DFT results

Mg5STe4 (space group I-4m2), (100) surface, 6.7 Å film by optB86b-vdW (remark: doubtful: the cells may differ in a second way, such as a distortion that only some of them made, so their differences needn't come from the stated change) => ionization energy 5.60 eV
cesium tribromide (0 0 1) (space group #62), 14.3 Å film by HISS => ionization energy 7.63 eV
MgIn2Po4 (1 0 1) (space group #121), 17.1 Å film by DFT (PBEsol) => ionization energy 4.77 eV
MgPb3SnS5 (11-20) (space group #160), 4.0 Å film by HSE06 hybrid DFT => ionization energy 5.30 eV
MgCdS2 (0 1 0) (space group #59), 15.9 Å film by WC => ionization energy 5.19 eV
KAuCl2 (11-20) (space group #194), 9.9 Å film by MS1 => ionization energy 6.13 eV
PbTi2O5 (1 0 0) (space group #59), 9.3 Å film by DFT (PBEsol) => ionization energy 5.47 eV
NbO2I (space group Pnma), sheet, 1 layer by r²SCAN+D3(BJ) => ionization energy 5.91 eV
Mg2PbS3 (11-20) (space group #164), 9.5 Å film by DFT (PBEsol) => ionization energy 4.49 eV
ZrSnSSe3 (space group #6), sheet, 1 layer by r2SCAN meta-GGA (remark: doubtful) => ionization energy 6.28 eV
ZrSnSe4 (space group #13), sheet, 1 layer by HSEsol (remark: doubtful: this k-mesh is coarse for a metal) => ionization energy 6.60 eV
Na4CdAs2 (11-20) (space group #166), 12.8 Å film by HSE06 hybrid DFT => ionization energy 3.95 eV
Al3BNP3 (0 1 0) (space group #8), 8.7 Å film by r²SCAN+D4 => ionization energy 5.36 eV
RbSr2TaO5 (1 0 0) (space group #71), 8.0 Å film by DFT (PBEsol) => ionization energy 3.64 eV
Ca4PbTe5 (1 1 0) (space group #139), 9.5 Å film by HSE06 hybrid DFT => ionization energy 4.77 eV
YHBrI (space group #160), sheet, 2 layers by r²SCAN+D3(BJ) (remark: doubtful) => ionization energy 6.57 eV